| Formula | System | Method | Remark | Co 2p3/2 core-level shift with respect to the substrate line [eV] | Initial-state term of ΔEB(Co 2p3/2) relative to the substrate line [eV] | Core-hole screening contribution to the Co 2p3/2 BE shift relative to the substrate signal [eV] |
|---|---|---|---|---|---|---|
| bare Co(0001) | surface Co atom (bonded to 9 Co, and to C of the adsorbate; level with the adsorbate-free surface's top heavy atom) beside intact adsorbed benzotriazole, coverage 1.19 per nm² | r2SCAN ΔSCF on r2SCAN+rVV10 geometries | its lab check passed, but had no case like this; about the mean of a spin-split line | -0.10 | -0.11 | 0.01 |